First-principles data

hybrid DFT (HSE06) gives a Nb₇Rh₆(101̄1) slab [R3̄m, No. 166] (thickness t = 13.3 Å) an electronic density of states near the Fermi level (within about 0.2 eV) of 0.822 states/eV per atom.

DFT-LDA predicts that a (311)-oriented film of NiSi₂ (roughly 15 Å in thickness, outermost Si sites occupied by Sn) has an electronic density of states near the Fermi level (within about 0.2 eV) of 0.198 states/eV per atom.

HISS gives Co3Ga2Al2 [R-3m] an electronic density of states near the Fermi level (within about 0.2 eV) of 0.475 states/eV per atom.

mBEEF predicts that the (110) surface of MgZrPdCu [F-43m] (9.1 Å film) has an electronic density of states near the Fermi level (within about 0.2 eV) of 0.722 states/eV per atom.

HISS gives the (010) surface of Mg5Rh6Bi [Cmmm] (19.8 Å film) an electronic density of states near the Fermi level (within about 0.2 eV) of 0.286 states/eV per atom.

PBEsol+SOC predicts that MnFe₇ [I4/mmm, No. 139] has an electronic density of states near the Fermi level (within about 0.2 eV) of 0.993 states/eV per atom, a maximum spin magnetic moment on a single atom of 2.251 Bohr magnetons and a largest absolute orbital contribution to an atom's magnetic moment of 0.049 Bohr magnetons.

r2SCAN+SOC predicts that a Sn₄BiTe₅(110) slab [I4/m, No. 87] (thickness t = 21.1 Å) (remark: doubtful) has an electronic density of states near the Fermi level (within about 0.2 eV) of 0.254 states/eV per atom.

hybrid DFT (HSE06) predicts that a MgHfZn₂(110) slab [Fm3̄m, No. 225] (thickness t = 6.9 Å) has an electronic density of states near the Fermi level (within about 0.2 eV) of 0.402 states/eV per atom.